compound; space group; case; theory; remark; result
Ti2Cu3Al; Cmmm; -; optB88-vdW; -; "density of states N(E) averaged over approximately EF ± 0.2 eV 0.745 states/eV per atom; spin polarization ratio near the Fermi energy 5.34 %; highest spin moment of any atom 0.506 Bohr magnetons"
Au1 Bi4 Pd5; Immm; pressure: 6 GPa; PBEsol; -; density of states N(E) averaged over approximately EF ± 0.2 eV 0.427 states/eV per atom
C2 Ge2 Ta1 Ti3; Pmm2; -; LAK; doubtful: the average over energy may be far from the value at the Fermi level itself, and can even change the other way; density of states N(E) averaged over approximately EF ± 0.2 eV 0.540 states/eV per atom
Ta2Co7; C2/m; -; r²SCAN; doubtful; density of states N(E) averaged over approximately EF ± 0.2 eV 0.950 states/eV per atom
ordered La₃In₀.₅Ga₀.₅; P6̄m2; pressure: 3 GPa; MS2; -; density of states N(E) averaged over approximately EF ± 0.2 eV 1.147 states/eV per atom
Cu1 Ru3 Y2; R3̄m; -; LDA; -; density of states N(E) averaged over approximately EF ± 0.2 eV 1.081 states/eV per atom
Al1 Cu1 Ga1 Pt1; F4̄3m; -; LDA; -; "density of states N(E) averaged over approximately EF ± 0.2 eV 0.239 states/eV per atom; ⟨vF⟩ 10.73 10⁵ m/s"
Fe6TlGe; P4/mmm; -; r²SCAN+rVV10; -; "density of states N(E) averaged over approximately EF ± 0.2 eV 0.496 states/eV per atom; spin polarization ratio near the Fermi energy -18.34 %; highest spin moment of any atom 2.798 Bohr magnetons"
Ga1 Mg1 Ru1; Amm2; -; vdW-DF-cx; -; density of states N(E) averaged over approximately EF ± 0.2 eV 0.382 states/eV per atom
Hf1 Ta1; Pm3̄m; -; LDA (VWN); -; "density of states N(E) averaged over approximately EF ± 0.2 eV 1.804 states/eV per atom; ⟨vF⟩ 4.454 10⁵ m/s"
Bi1 Hf1 Zn1; I4/mmm; -; vdW-DF-cx; -; density of states N(E) averaged over approximately EF ± 0.2 eV 0.459 states/eV per atom
Ir7Sn; Fm-3m; +0.8% uniaxial strain along [110]; HSE06; -; density of states N(E) averaged over approximately EF ± 0.2 eV 0.510 states/eV per atom
Pt5 Yb1; Cm; (001) biaxial strain, ε∥ = +2%, ε⊥ = 0; HSE06; -; density of states N(E) averaged over approximately EF ± 0.2 eV 0.823 states/eV per atom
Mg3LiHg2; P4/mmm; -; HSE06; -; density of states N(E) averaged over approximately EF ± 0.2 eV 0.220 states/eV per atom
Pb2SO; Pmma; -; N12; -; density of states N(E) averaged over approximately EF ± 0.2 eV 0.037 states/eV per atom
Sc1 Si2; Cmcm; -; vdW-DF2; -; density of states N(E) averaged over approximately EF ± 0.2 eV 0.399 states/eV per atom
Cu3 Nb1 V2; P4/mmm; -; TM; -; density of states N(E) averaged over approximately EF ± 0.2 eV 1.016 states/eV per atom
NiZnAs; F-43m; -; mBEEF; -; "density of states N(E) averaged over approximately EF ± 0.2 eV 0.390 states/eV per atom; ⟨vF⟩ 7.365 10⁵ m/s"
Li1 Pt4 Sc5; P4/mmm; (001) biaxial strain, ε = -0.8%; r²SCAN; -; "density of states N(E) averaged over approximately EF ± 0.2 eV 0.632 states/eV per atom; average in-plane stress (σxx + σyy)/2 (tensile > 0) -1.906 GPa"
Ta2MoS4Se2; P-6m2; -; HSE06; -; density of states N(E) averaged over approximately EF ± 0.2 eV 0.408 states/eV per atom
Ta1 V8; I4/mmm; -; r²SCAN; -; density of states N(E) averaged over approximately EF ± 0.2 eV 1.549 states/eV per atom
ordered Pb₃Si₀.₅Ge₀.₅O; P4/mmm; lattice parameters set to Ca₆SiGeO₂ values; HSE06; -; density of states N(E) averaged over approximately EF ± 0.2 eV 0.133 states/eV per atom
NiRh3Co4; P4mm; -1.5% uniaxial strain along [110]; GAM; -; "density of states N(E) averaged over approximately EF ± 0.2 eV 1.232 states/eV per atom; spin polarization ratio near the Fermi energy -41.78 %; highest spin moment of any atom 1.917 Bohr magnetons"
Am1 Br1 O1; -; sheet; WC; doubtful; "density of states N(E) averaged over approximately EF ± 0.2 eV 1.624 states/eV per atom; spin polarization ratio near the Fermi energy 100 %"